DFT results

Crystal & Symmetry & System & Theory & Remark & Result \\
\hline
LaY2In3Te6 & C2/m & electrons & HSE06 with spin–orbit coupling & - & thermoelectric power (TEP) at 900 K with doping of 1e+18 per cubic centimetre 59 uV/K; thermoelectric power (TEP) at 900 K with doping of 1e+19 per cubic centimetre -61 uV/K; thermoelectric power (TEP) at 900 K with doping of 1e+20 per cubic centimetre -286 uV/K; thermoelectric power (TEP) at 900 K with doping of 1e+21 per cubic centimetre -126 uV/K \\
Li₅TaO₅ & C2/m, monoclinic & mobile holes (h⁺) & r²SCAN with spin–orbit coupling & - & thermoelectric power (TEP) at 900 K with doping of 1e+18 per cubic centimetre 865 uV/K; thermoelectric power (TEP) at 900 K with doping of 1e+19 per cubic centimetre 667 uV/K; thermoelectric power (TEP) at 900 K with doping of 1e+20 per cubic centimetre 469 uV/K; thermoelectric power (TEP) at 900 K with doping of 1e+21 per cubic centimetre 272 uV/K \\
ordered Sr₀.₂Ca₀.₈Se & C2/m, monoclinic & mobile holes (h⁺) & r²SCAN with spin–orbit coupling & - & thermoelectric power (TEP) at 900 K with doping of 1e+18 per cubic centimetre 641 uV/K; thermoelectric power (TEP) at 900 K with doping of 1e+19 per cubic centimetre 444 uV/K; thermoelectric power (TEP) at 900 K with doping of 1e+20 per cubic centimetre 252 uV/K; thermoelectric power (TEP) at 900 K with doping of 1e+21 per cubic centimetre 99 uV/K \\
Cu₂HgSnTe₃Se & Cm, monoclinic & n-type carriers & HSE06 with spin–orbit coupling & - & thermoelectric power (TEP) at 900 K with doping of 1e+18 per cubic centimetre -105 uV/K; thermoelectric power (TEP) at 900 K with doping of 1e+19 per cubic centimetre -158 uV/K; thermoelectric power (TEP) at 900 K with doping of 1e+20 per cubic centimetre -113 uV/K \\
B2 IrGa & - & mobile holes (h⁺) & r²SCAN with spin–orbit coupling & The undoped crystal's own electrons and holes change the coefficient by 10 μV/K or more up to 10²¹ per cm³ at 300 K, up to 10²¹ at 600 K and up to 10²¹ at 900 K, and the second set's often at heavier doping and lower temperature too. Those values, of which some even have their sign reversed, hang on the overlap, and on giving electrons and holes the same relaxation time & thermoelectric power (TEP) at 900 K with doping of 1e+18 per cubic centimetre -7 uV/K; thermoelectric power (TEP) at 900 K with doping of 1e+19 per cubic centimetre -7 uV/K; thermoelectric power (TEP) at 900 K with doping of 1e+20 per cubic centimetre -7 uV/K; thermoelectric power (TEP) at 900 K with doping of 1e+21 per cubic centimetre -5 uV/K \\
BiCdS₂Br & C2/m, monoclinic & n-type carriers & r²SCAN with spin–orbit coupling & - & thermoelectric power (TEP) at 900 K with doping of 1e+18 per cubic centimetre -665 uV/K; thermoelectric power (TEP) at 900 K with doping of 1e+19 per cubic centimetre -467 uV/K; thermoelectric power (TEP) at 900 K with doping of 1e+20 per cubic centimetre -269 uV/K; thermoelectric power (TEP) at 900 K with doping of 1e+21 per cubic centimetre -73 uV/K \\
SrMgO2 & Pnma & electrons & r²SCAN with spin–orbit coupling & - & thermoelectric power (TEP) at 900 K with doping of 1e+18 per cubic centimetre -517 uV/K; thermoelectric power (TEP) at 900 K with doping of 1e+19 per cubic centimetre -321 uV/K; thermoelectric power (TEP) at 900 K with doping of 1e+20 per cubic centimetre -145 uV/K \\
Sr₃Ga₄O₉ & P-1, triclinic & n-type carriers & r²SCAN with spin–orbit coupling & - & thermoelectric power (TEP) at 900 K with doping of 1e+18 per cubic centimetre -515 uV/K; thermoelectric power (TEP) at 900 K with doping of 1e+19 per cubic centimetre -319 uV/K; thermoelectric power (TEP) at 900 K with doping of 1e+20 per cubic centimetre -141 uV/K \\
CsAuTe & Pmma & holes & HSE06 with spin–orbit coupling & - & thermoelectric power (TEP) at 900 K with doping of 1e+18 per cubic centimetre 635 uV/K; thermoelectric power (TEP) at 900 K with doping of 1e+19 per cubic centimetre 438 uV/K; thermoelectric power (TEP) at 900 K with doping of 1e+20 per cubic centimetre 247 uV/K; thermoelectric power (TEP) at 900 K with doping of 1e+21 per cubic centimetre 93 uV/K \\
CsK(ClO₄)₂ & R-3m, rhombohedral & mobile holes (h⁺) & r²SCAN with spin–orbit coupling & The holes are so heavy that they may hop rather than move in bands, which the calculation assumes & thermoelectric power (TEP) at 900 K with doping of 1e+18 per cubic centimetre 918 uV/K; thermoelectric power (TEP) at 900 K with doping of 1e+19 per cubic centimetre 719 uV/K; thermoelectric power (TEP) at 900 K with doping of 1e+20 per cubic centimetre 521 uV/K; thermoelectric power (TEP) at 900 K with doping of 1e+21 per cubic centimetre 322 uV/K \\
albite NaAlSi₃O₈ & - & mobile holes (h⁺) & r²SCAN with spin–orbit coupling & The holes are so heavy that they may hop rather than move in bands, which the calculation assumes & thermoelectric power (TEP) at 900 K with doping of 1e+18 per cubic centimetre 813 uV/K; thermoelectric power (TEP) at 900 K with doping of 1e+19 per cubic centimetre 615 uV/K; thermoelectric power (TEP) at 900 K with doping of 1e+20 per cubic centimetre 416 uV/K; thermoelectric power (TEP) at 900 K with doping of 1e+21 per cubic centimetre 216 uV/K \\
ThPtSn & F-43m, cubic & mobile holes (h⁺) & HSE06 with spin–orbit coupling & - & thermoelectric power (TEP) at 900 K with doping of 1e+18 per cubic centimetre 383 uV/K; thermoelectric power (TEP) at 900 K with doping of 1e+19 per cubic centimetre 511 uV/K; thermoelectric power (TEP) at 900 K with doping of 1e+20 per cubic centimetre 323 uV/K; thermoelectric power (TEP) at 900 K with doping of 1e+21 per cubic centimetre 142 uV/K \\
monoammine yttrium borohydride & Cmc2₁, orthorhombic & n-type carriers & HSE06 with spin–orbit coupling & - & thermoelectric power (TEP) at 900 K with doping of 1e+18 per cubic centimetre -670 uV/K; thermoelectric power (TEP) at 900 K with doping of 1e+19 per cubic centimetre -472 uV/K; thermoelectric power (TEP) at 900 K with doping of 1e+20 per cubic centimetre -274 uV/K; thermoelectric power (TEP) at 900 K with doping of 1e+21 per cubic centimetre -86 uV/K \\
LiBaPO4 & P31c & electrons & HSE06 with spin–orbit coupling & - & thermoelectric power (TEP) at 900 K with doping of 1e+18 per cubic centimetre -562 uV/K; thermoelectric power (TEP) at 900 K with doping of 1e+19 per cubic centimetre -365 uV/K; thermoelectric power (TEP) at 900 K with doping of 1e+20 per cubic centimetre -179 uV/K \\
barium telluride & Pm-3m, cubic & n-type carriers & r²SCAN with spin–orbit coupling & The undoped crystal's own electrons and holes change the coefficient by 10 μV/K or more up to 10¹⁸ per cm³ at 900 K, and the second set's often at heavier doping and lower temperature too. Those values hang on the gap, and on giving electrons and holes the same relaxation time. r2SCAN usually makes a gap too narrow. HSE06 gives these bands a gap of 1.42 eV & thermoelectric power (TEP) at 900 K with doping of 1e+18 per cubic centimetre -595 uV/K; thermoelectric power (TEP) at 900 K with doping of 1e+19 per cubic centimetre -412 uV/K; thermoelectric power (TEP) at 900 K with doping of 1e+20 per cubic centimetre -224 uV/K; thermoelectric power (TEP) at 900 K with doping of 1e+21 per cubic centimetre -98 uV/K \\
BaIr4S8 & C2/m & electrons & r²SCAN with spin–orbit coupling & The undoped crystal's own electrons and holes change the coefficient by 10 μV/K or more up to 10¹⁹ per cm³ at 900 K, and the second set's often at heavier doping and lower temperature too. Those values hang on the gap, and on giving electrons and holes the same relaxation time. r2SCAN usually makes a gap too narrow. HSE06 gives these bands a gap of 1.61 eV & thermoelectric power (TEP) at 900 K with doping of 1e+18 per cubic centimetre -327 uV/K; thermoelectric power (TEP) at 900 K with doping of 1e+19 per cubic centimetre -530 uV/K; thermoelectric power (TEP) at 900 K with doping of 1e+20 per cubic centimetre -348 uV/K; thermoelectric power (TEP) at 900 K with doping of 1e+21 per cubic centimetre -152 uV/K \\
thorium diarsenide & Pnma, orthorhombic & mobile holes (h⁺) & r²SCAN with spin–orbit coupling & The undoped crystal's own electrons and holes change the coefficient by 10 μV/K or more up to 10²⁰ per cm³ at 300 K, up to 10²⁰ at 600 K and up to 10²⁰ at 900 K, and the second set's often at heavier doping and lower temperature too. Those values hang on the overlap, and on giving electrons and holes the same relaxation time. r2SCAN can close a real gap. HSE06 gives these bands no gap & thermoelectric power (TEP) at 900 K with doping of 1e+18 per cubic centimetre 26 uV/K; thermoelectric power (TEP) at 900 K with doping of 1e+19 per cubic centimetre 28 uV/K; thermoelectric power (TEP) at 900 K with doping of 1e+20 per cubic centimetre 51 uV/K; thermoelectric power (TEP) at 900 K with doping of 1e+21 per cubic centimetre 70 uV/K \\
As4Se3 & R-3m & electrons & r²SCAN with spin–orbit coupling & The undoped crystal's own electrons and holes change the coefficient by 10 μV/K or more up to 10¹⁹ per cm³ at 300 K, up to 10²⁰ at 600 K and up to 10²⁰ at 900 K, and the second set's often at heavier doping and lower temperature too. Those values hang on the gap, and on giving electrons and holes the same relaxation time. r2SCAN usually makes a gap too narrow. HSE06 gives these bands a gap of 0.14 eV & thermoelectric power (TEP) at 900 K with doping of 1e+18 per cubic centimetre -49 uV/K; thermoelectric power (TEP) at 900 K with doping of 1e+19 per cubic centimetre -60 uV/K; thermoelectric power (TEP) at 900 K with doping of 1e+20 per cubic centimetre -142 uV/K; thermoelectric power (TEP) at 900 K with doping of 1e+21 per cubic centimetre -107 uV/K \\
Sn5TeSe4 & C2/m & electrons & r²SCAN with spin–orbit coupling & The undoped crystal's own electrons and holes change the coefficient by 10 μV/K or more up to 10¹⁸ per cm³ at 300 K, up to 10¹⁹ at 600 K and up to 10²⁰ at 900 K, and the second set's often at heavier doping and lower temperature too. Those values hang on the gap, and on giving electrons and holes the same relaxation time. r2SCAN usually makes a gap too narrow. HSE06 gives these bands a gap of 0.14 eV & thermoelectric power (TEP) at 900 K with doping of 1e+18 per cubic centimetre -3 uV/K; thermoelectric power (TEP) at 900 K with doping of 1e+19 per cubic centimetre -32 uV/K; thermoelectric power (TEP) at 900 K with doping of 1e+20 per cubic centimetre -166 uV/K; thermoelectric power (TEP) at 900 K with doping of 1e+21 per cubic centimetre -83 uV/K \\
AgZnPO4 & P21/c & holes & HSE06 with spin–orbit coupling & - & thermoelectric power (TEP) at 900 K with doping of 1e+18 per cubic centimetre 822 uV/K; thermoelectric power (TEP) at 900 K with doping of 1e+19 per cubic centimetre 624 uV/K; thermoelectric power (TEP) at 900 K with doping of 1e+20 per cubic centimetre 425 uV/K; thermoelectric power (TEP) at 900 K with doping of 1e+21 per cubic centimetre 225 uV/K \\
BaAu₂GeSe₂S₂ & C2, monoclinic & mobile holes (h⁺) & r²SCAN with spin–orbit coupling & The undoped crystal's own electrons and holes change the coefficient by 10 μV/K or more up to 10¹⁸ per cm³ at 900 K, and the second set's often at heavier doping and lower temperature too. Those values hang on the gap, and on giving electrons and holes the same relaxation time. r2SCAN usually makes a gap too narrow. HSE06 gives these bands a gap of 1.38 eV & thermoelectric power (TEP) at 900 K with doping of 1e+18 per cubic centimetre 517 uV/K; thermoelectric power (TEP) at 900 K with doping of 1e+19 per cubic centimetre 374 uV/K; thermoelectric power (TEP) at 900 K with doping of 1e+20 per cubic centimetre 186 uV/K; thermoelectric power (TEP) at 900 K with doping of 1e+21 per cubic centimetre 53 uV/K \\
HfTi2Ni4As4 & Pm & electrons & HSE06 with spin–orbit coupling & - & thermoelectric power (TEP) at 900 K with doping of 1e+18 per cubic centimetre 2 uV/K; thermoelectric power (TEP) at 900 K with doping of 1e+19 per cubic centimetre 1 uV/K; thermoelectric power (TEP) at 900 K with doping of 1e+20 per cubic centimetre -3 uV/K; thermoelectric power (TEP) at 900 K with doping of 1e+21 per cubic centimetre -36 uV/K \\
Ag₂MgSnSe₄ & I-4, tetragonal & mobile holes (h⁺) & r²SCAN with spin–orbit coupling & The undoped crystal's own electrons and holes change the coefficient by 10 μV/K or more up to 10¹⁹ per cm³ at 900 K, and the second set's often at heavier doping and lower temperature too. Those values hang on the gap, and on giving electrons and holes the same relaxation time. r2SCAN usually makes a gap too narrow. HSE06 gives these bands a gap of 1.27 eV & thermoelectric power (TEP) at 900 K with doping of 1e+18 per cubic centimetre 118 uV/K; thermoelectric power (TEP) at 900 K with doping of 1e+19 per cubic centimetre 506 uV/K; thermoelectric power (TEP) at 900 K with doping of 1e+20 per cubic centimetre 328 uV/K; thermoelectric power (TEP) at 900 K with doping of 1e+21 per cubic centimetre 163 uV/K \\
Zn3Ti2O7 & Cmc21 & holes & r²SCAN with spin–orbit coupling & - & thermoelectric power (TEP) at 900 K with doping of 1e+18 per cubic centimetre 888 uV/K; thermoelectric power (TEP) at 900 K with doping of 1e+19 per cubic centimetre 690 uV/K; thermoelectric power (TEP) at 900 K with doping of 1e+20 per cubic centimetre 492 uV/K; thermoelectric power (TEP) at 900 K with doping of 1e+21 per cubic centimetre 297 uV/K \\